DFT results

Formula & Space group & Case & Theory & Remark & Electron band mass [mₑ] & experimental value \\
\hline
Pb3Zr2TiO9 & Amm2 & - & GGA-PBE & doubtful & 1.39 & - \\
tetragonal BaTiO3 & - & ε_[001] = +1%, uniaxial & GGA-PBE & doubtful & 0.66 & unstrained BaTiO3 (P4mm): electron mass 6.5 m_e \\
Ga2AlAs3 & P3m1 & - & r²SCAN & - & 0.08 & - \\
Mg2ZnO3 & P3m1 & (0001)-plane biaxial strain: -2.4%, cell clamped out of plane & GGA-PBEsol & - & 0.30 & - \\
Rb3Cl2Br & P-6m2 & - & PBE+D3 & - & 0.42 & - \\
CdSiO3 & R32 & keeping the ZnSiO3 lattice & GGA-PBE & - & 0.36 & - \\
ordered Hf0.5Zr0.5O2 & R-3m & - & TPSS & - & 0.89 & - \\
InGa3Al2N6 & Cm & +2% uniaxial strain along [010], other dimensions held & RPBE & - & 0.19 & - \\
ordered W0.75Mo0.25O3 & Pmm2 & biaxially strained by -1.5% in the (001) plane & GGA-PBE & doubtful & 0.25 & - \\
BaPbZr2O6 & Pmm2 & +1.6% uniaxial strain along [001] & GGA-PBE & - & 0.68 & - \\
Na3BiSe3 & P213 & - & GGA-PBE & - & 0.89 & - \\
B3P2As & Cmc2_1 & - & GLLB-SC & doubtful & 0.33 & - \\